Simulation summary

CsCl-type TiCo, palladium substitutional on titanium, 1/16 substitution by DFT-r2SCAN -> electronic density of states near the Fermi level (within about 0.4 eV) 0.559 states/eV per atom, spin polarisation near the Fermi level 51.45 %, M<sub>tot</sub> per cell 11.51 μ_B, largest local spin magnetic moment μ<sub>spin</sub> 1.377 μ_B
BaCaLa [P4/nmm], neutral lanthanum-site vacancy, cell size N<sub>atoms</sub> = 24 by r²SCAN+SOC -> electronic density of states near the Fermi level (within about 0.4 eV) 1.390 states/eV per atom
Fe<sub>6</sub>PdNi<sub>5</sub> [Cmmm], neutral oxygen at an interstitial site, cell size N<sub>atoms</sub> = 36 by GAM -> electronic density of states near the Fermi level (within about 0.4 eV) 0.782 states/eV per atom, spin polarisation near the Fermi level -63.58 %, largest local spin magnetic moment μ<sub>spin</sub> 2.930 μ_B
In<sub>3</sub>Sn<sub>5</sub> [Pmmm], neutral tin-site vacancy (site 2 of 4), cell size N<sub>atoms</sub> = 32 by HSE12s -> electronic density of states near the Fermi level (within about 0.4 eV) 0.478 states/eV per atom